Calculated properties

With r2SCAN, we obtain for a (001) slab of roterbärite (CuPdBiSe3) (d_slab = 6.7 Å) an IP of 5.33 eV.
With rVV10, we obtain for a free-standing 2D crystal of CoSeBr (C2/m) (number of layers: 3) an IP of 5.44 eV.
With HSEsol, we obtain for the (001) surface of Rb2CdO2 (Pbcn) (9.4 Å film) an IP of 4.00 eV.
Calculations on a (11-20)-oriented InBP2 surface (R3m) (d_slab = 3.6 Å) with PBEsol yield an IP of 5.32 eV.
With PBEsol, we obtain for a (100)-oriented CaHOF surface (Pmn21) (d_slab = 5.3 Å) an IP of 5.09 eV.
Calculations on a (001)-oriented strontium polonide surface (Fm-3m) (d_slab = 10.1 Å) with LDA yield an IP of 4.89 eV.
Calculations on a (001)-oriented RhTaO4 surface (P2/c) (d_slab = 5.1 Å) with BEEF-vdW yield an IP of 5.91 eV.
Calculations on the (100) surface of Mg2Zn3Se5 (I-4m2) (6.1 Å film) with r2SCAN yield an IP of 5.83 eV.
With HSE06, we obtain for a (100)-oriented LuCuO3 surface (Pnma) (d_slab = 6.1 Å) an IP of 7.05 eV.
With HISS+SOC, we obtain for a (110)-oriented La2AgP2O surface (C2/m) (d_slab = 8.0 Å) an IP of 3.57 eV.
Calculations on a (010)-oriented BeZnTe2 surface (Cm) (d_slab = 4.1 Å) with r2SCAN yield an IP of 5.74 eV.
With HSEsol, we obtain for the (010) surface of CsRbHOCl (Cm) (6.5 Å film) an IP of 5.46 eV.
With HISS, we obtain for a neutral Si-on-Te antisite in a sheet of YSiTe3 (40-atom cell) an IP of 6.36 eV.
Calculations on V substituting for Hf (next to 2 S and 4 Se) in a sheet of Hf2Zr3S7Se3 (1 in 4) with HSE12s yield an IP of 6.67 eV.
Calculations on a free-standing 2D crystal of Ge2O3 with HSE06 yield an IP of 6.62 eV.
With r2SCAN+D3(BJ), we obtain for a (001)-oriented pseudobrookite-type Sc2TiO5 surface (d_slab = 15.0 Å) an IP of 7.57 eV.